At the ωB97M-V with measured sublimation enthalpies level, the reaction Pt(CH3)2(CO)2(g) + 3 O3(g) → Pt(s) + 5/2 CO2(g) + 3 O2(g) + 3/2 CH4(g) (remark: this method missed its lab check) shows a reaction enthalpy at 298 K of -14.85 eV.

At the ωB97M(2) with measured sublimation enthalpies level, the reaction NiCp(NO)(g) + 23/4 O2(g) → Ni(s) + 5 CO2(g) + 1/2 N2(g) + 5/2 H2O(g) (remark: the same calculation in ωB97M-V missed its lab check) shows a reaction enthalpy at 298 K of -27.29 eV.